crystal, system, functional, remark, result
bare a-HfO₂, "etch step (*Br)2(*O)2HfBr2 → the surface without it + HfBr4(g) (HfBr4 leaving; once the site has reacted with 4 HBr), periodic surface cell, 1.19 nm² in area", r²SCAN+rVV10, not checked against measurements; a lower path may exist; it's only for a move to another site; one patch of a glass that a learned potential made; the saddle may be that of another motion, activation barrier (from an intermediate) 0.64 eV; reverse barrier (from an intermediate) 0.89 eV
Si(100)-(2×1) surface with one NH₂ and one H per dimer (all NH₂ on the same side of the dimer row), "etch step (*Si)2(*SiH)Si(NH2) + HF(g) → (*Si)2(*SiH)SiF + NH3(g) (HF replacing NH2), simulation box with 1.18 nm² in-plane area", HSE06-D3(BJ)//r²SCAN+rVV10 with a ωB97M-V cluster correction, r2SCAN+rVV10 missed its lab check on barriers, activation barrier (from the adsorbed state) 0.39 eV; transition-state energy (relative to the separated reactants) -0.30 eV; reverse barrier (from the adsorbed products) 0.85 eV
H-terminated Si(001)-(2×1), "reaction Si3H8(g) + H* → Si2H5* + SiH4(g) (exchange with a surface group; the molecule's Si atom gives one of its own H atoms to the leaving group, and takes the surface's) at a surface Ge atom next to Ge, slab model with a 2.36 nm² lateral cell", ωB97M-V//r²SCAN+rVV10, not checked against measurements, "activation barrier (from the adsorbed state) 1.89 eV; transition-state energy (relative to the separated reactants) 1.28 eV; reverse barrier (from the adsorbed products) 2.18 eV; overall barrier (largest rise from any state to a later one, desorption included) 1.89 eV"
clean Mo(110) surface, "reaction CF3COOH → C2OF3* + O* + H* (in which further bonds part too), 1.12 nm² of surface per supercell", optB88-vdW//r²SCAN+rVV10, r2SCAN+rVV10 missed its lab check on barriers, activation barrier (from the adsorbed state) 0.67 eV; transition-state energy (relative to the separated reactants) -1.50 eV